compound; case; method; remark; Bader charge of the reacting Ru atom at the transition state [e]; Bader charge of the reacting C atom at the transition state [e]; Bader charge of the reacting H atom at the transition state [e]
Ru (0001), bare; "reaction Hf(OtBu)4 → C16H35HfO4* + H* (by C-H scission; Hf(OtBu)4 = tetrakis(tert-butoxo)hafnium) at a full inhibitor layer of (dimethylamino)trimethylsilane (bound by SiMe3(NMe2) → SiC5H14N* + ½ H2; 1.9 per nm²), 1.57 nm² of surface per supercell"; r2SCAN+rVV10; "an unconfirmed saddle; the inhibitors move aside, over an unknown barrier"; 0.06; -0.18; -0.06